Computed values

Y4AsTe3 (Cmmm) | r2SCAN+rVV10 | enthalpy of formation: -1.67 eV/atom
In<sub>2</sub>Ti<sub>5</sub>Hf (I4/mmm, #139) | DFT (r2SCAN) | enthalpy of formation: -0.12 eV/atom
In<sub>2</sub>BaAs<sub>2</sub> (P2<sub>1</sub>/m, #11) | r2SCAN+rVV10 | enthalpy of formation: -0.81 eV/atom
PtRh<sub>3</sub>LaB (P6/mmm, #191) | DFT (r2SCAN) | enthalpy of formation: -0.71 eV/atom